formula  symmetry  system  method  calculated band gap [eV]
LaRhGeO  P4/nmm  -  WC  0.0
ordered RuGe0.2Si0.8  P4/mmm  (110) surface plane, d_slab = 8.3 Å  AM05  0.0
BaGa3  P63/mmc  (10-11) surface plane, d_slab = 3.6 Å  r²SCAN+D3(BJ)  0.2
Au2AgZn  R-3m  (11-20) surface plane, d_slab = 7.2 Å  DFT-r2SCAN  0.0
imiterite (Ag2HgS2)  P21/c  (010) surface, 11.8 Å film  DFT-HSE06  1.7
HfTiN  C2/m  -  DFT-HSE06  0.0
ordered GaP0.5Sb0.5  P3m1  (11-20) surface plane, d_slab = 4.1 Å  r²SCAN+rVV10  1.8
VTa2NbC4  R-3m  (11-20) surface plane, d_slab = 6.2 Å  r²SCAN+SOC  0.0